{"formula": "aqueous process yielding P(O)(OH)₂(OCd(OH)(H₂O)₂) + TeH₂ from H₃PO₄ + Cd(OH)(TeH)(H₂O)₂", "case": "undissociated species, c = 1 mol/L, pure H2O as implicit solvent only", "xc": "ωB97M-V/C-PCM//B3LYP-D4", "remark": "checked against only a few measurements", "Gibbs energy of reaction at 25 °C [kJ/mol]": 46.2}
{"formula": "H-terminated Si(100)-(2×1) (one H per dimer atom)", "case": "band of the antisymmetric C-H stretch of CH2 bonded to C and N (3 modes per cell) at the reacting site after the step Si-H* + Hf(NEt2)4 → Si-Hf(NEt2)3* + HNEt2, computational cell 1.2 nm² in area", "xc": "r²SCAN+rVV10", "remark": "not checked against measurements; the product may have lower forms", "infrared intensity (per cell, field normal to the surface) [km/mol]": 24}
{"formula": "amorphous SiO2 with 4.1 OH per nm²", "case": "band of the O-H stretch of weakly hydrogen-bonded OH bonded to Si (one mode per cell) at the reacting site after the step O-H* + O-Si(nPr)Cl2* → (O)2Si(nPr)Cl* + HCl (earlier: Si(nPr)Cl3 binds at O-H and loses Cl as HCl), 1.5 nm² cell", "xc": "PBEsol", "remark": "not checked against measurements; one small patch, and a learned potential made the glass; the product may have lower forms", "infrared intensity (per cell, field normal to the surface) [km/mol]": 90}
{"formula": "splitting of surface-bound SiH₂I₂ into surface-bound SiH₂I and I on the Ni/Si-terminated (111) face of NiSi already carrying 7.8 adsorbed nickel atoms per square nanometer", "case": "slab area 1.16 × 10⁻¹⁴ cm² per cell", "xc": "harmonic transition-state theory on RPBE//rev-vdW-DF2", "remark": "the path may rise further; only an estimate, as no saddle converged; further bonds break past the saddle", "log10 of the reaction probability per collision from the gas (300 °C)": 0.0}
{"formula": "ZnGaInO₄", "sg": "P2/m, No. 10", "case": "N interstitial, Ga and Zn ordered in rows, charge 0, spin 1/2, about Cs symmetry, nucleus: In with 6 O at 2.11 to 2.26 Å, 2.93 Å from the atom with the most spin, mean of 2 alike", "xc": "HSE06", "quadrupole coupling eQVzz/h of ¹¹⁵In [MHz]": 192, "field-gradient asymmetry η": 0.27, "net spin on the atom (in its Voronoi cell) [electrons]": 0.009, "net s spin on the atom (in its PAW sphere) [electrons]": 0.005, "net p spin on the atom (in its PAW sphere) [electrons]": 0.005, "net d spin on the atom (in its PAW sphere) [electrons]": 0.004}
{"formula": "amorphous In-Ga-Zn oxide (In:Ga:Zn = 1:3:2)", "case": "Ga atom (bonded to 5 O at 1.85 to 2.33 Å), defect-free, quenched sample 8", "xc": "HSE06 on r²SCAN geometries", "remark": "such values missed their lab check; a learned potential made the glass", "quadrupole coupling C_Q of ⁷¹Ga [MHz]": 10.8}
{"formula": "bare θ-TaN(0001), ending in Ta", "case": "ordered monolayer of the phosphonic acid C4H11O3P (R-PO(OH)2 → RPO3H* + ½ H2, R = butyl), 4.48 molecules per nm², 1 per cell", "xc": "r²SCAN+rVV10 on rev-vdW-DF2 geometries", "remark": "not checked against measurements", "work function of the uncoated surface [eV]": 5.25}
{"formula": "CH₃CH(CH₂)CH₃* → CH₃C(CH₂)CH₃* + H* on Al/Ru-terminated RuAl(110)", "xc": "rev-vdW-DF2", "remark": "this method missed its lab check", "activation barrier from the adsorbed reactant [eV]": 0.09}
{"formula": "Sr-Si co-doped wurtzite GaN with 25% Sr and 25% Si on the cation sites", "case": "no applied stress, one quasirandom Ga₂₄Sr₁₂Si₁₂N₄₈ supercell, single-domain homogeneous reversal by way of the h-BN-type structure", "xc": "HSE06 on r²SCAN+rVV10 geometries", "calculated band gap (at the transition state) [eV]": 1.57}
{"formula": "SnAu", "sg": "P6₃/mmc, No. 194", "case": "NiAs prototype, fully relaxed shear in the (0001)[2-1-10] slip system", "xc": "r2SCAN", "strain normal to the plane (at 1.4% shear strain) [%]": 0.0, "strain normal to the plane (at 3.5% shear strain) [%]": 0.0, "strain normal to the plane (at 7% shear strain) [%]": 0.1, "strain normal to the plane (at 10.5% shear strain) [%]": 0.4, "strain normal to the plane (at 14% shear strain) [%]": 0.9}
{"formula": "clean (100) surface of tungsten", "case": "one impact of a neutral 15 eV He atom, θ = 0° from the surface normal, impact parameter b = 1.18 Å (W, top layer) and 1.37 Å (W, depth 1.5 Å), T_slab = 0 K, depth = 0 at the topmost host atom, negative above", "xc": "r²SCAN molecular dynamics", "remark": "one trajectory, not a mean", "depth of the projectile (at 614.8 fs) [Å]": 1.24}
{"formula": "bare amorphous Al2O3", "case": "surface O atom (bonded to 2 Al, and to W of the adsorbate; 0.1 Å above the adsorbate-free surface's top heavy atom) beside reacted WF6 (split into F5W (on Al and O) and F (on Al)), coverage 0.90 per nm²", "xc": "r²SCAN+rVV10", "remark": "one small patch, and a learned potential made the glass; other products may be lower", "shortest bond length O-Al [Å]": 1.77, "longest bond length O-Al [Å]": 1.90, "bond length O-W (to the adsorbate) [Å]": 2.02}
{"formula": "cubic TiSrO₃", "sg": "Pm-3m, No. 221", "case": "substitutional Y on the Ti site", "xc": "r²SCAN with HSE06 band edges", "remark": "this method missed its lab check", "highest stable charge [e]": 1}
{"formula": "amorphous oxide of Ga and Zn in the atomic ratio 2:1", "case": "O atom (bonded to 2 Ga and 1 Zn; 3.32 Å from the defect) at interstitial H (charge -1; as H on metal; nearest metals Ga at 1.6 Å, Ga at 2.5 Å, Zn at 2.6 Å, Ga at 2.9 Å and Ga at 3.1 Å)", "xc": "LAK on r²SCAN geometries", "remark": "such values missed their lab check; a learned potential made the glass; usually not the lowest form at this charge", "quadrupole coupling C_Q of ¹⁷O [MHz]": 5.22}
{"formula": "fluorite CaF₂", "case": "substitutional K on the Ca site", "xc": "r²SCAN with HSE06 band edges + a polaron self-interaction correction", "remark": "this method missed its lab check on levels", "zero phonon line (electron capture at charge 0) [eV]": 7.00, "relaxation energy (electron capture at charge 0) [eV]": 2.79, "mean phonon energy (electron capture at charge 0) [meV]": 54, "lower bound on the Huang Rhys factor (electron capture at charge 0)": 52.0, "classical barrier to nonradiative capture (electron capture at charge 0) [eV]": 1.59, "emission width at 300 K (electron capture at charge 0) [eV]": 1.03}
{"formula": "perovskite-type BaTiO₃ co-doped on the Ti sublattice with 1 Sc and 1 Nb per 8 formula units", "case": "most stable arrangement identified, unstressed, Cm (No. 8), pseudo-cubic frame a ≤ b ≤ c, mechanically clamped monodomain at 0 K", "xc": "LDA", "remark": "the same calculation in r2SCAN+rVV10 missed its lab check; the cell is polar, so this may be a frozen ferroelectric's response", "mean static permittivity": 76.8, "static permittivity along a": 95.3, "static permittivity along b": 95.3, "static permittivity along c": 39.9}